DFT results

formula & system & theory & shortest bond from adsorbate B to surface Rh [Å] \\
\hline
B₂H₆ adsorbed on the clean Rh(111) surface & coverage 1.01 per nm², reacted: split into B2H5 (on Rh) and H (on Rh), 2 B-H bonds opened & RPBE & 2.17 \\